First-principles data

Within r2SCAN with semicore states, an In atom (bonded to 5 O at 2.06 to 2.25 Å) in a-InGaO (In:Ga = 2:1) (quenched sample no. 8, free of defects) (remark: such values missed their lab check, which had only other elements; a learned potential made the glass) is found to have a quadrupole coupling C_Q of ¹¹⁵In of 240 MHz.